First-principles data

Compound  Space group  Method  Longitudinal speed of sound in a polycrystal [km/s]  Transverse speed of sound in a polycrystal [km/s]  Elastic Debye temperature [K]
Ga$_{3}$PAsSb  Cm, #8  PBEsol  4.861  2.828  325.8
In3GaAl2As6  Pmm2  PBEsol  4.612  2.548  287.6
Ga2AlP2N  Cm  LDA  6.978  3.886  504.8
scandium niobium oxide ScNbO$_{4}$  F$\bar{4}$3m, #216  SevenNet-0+D3(BJ) (machine-learned potential)  6.604  2.211  244.0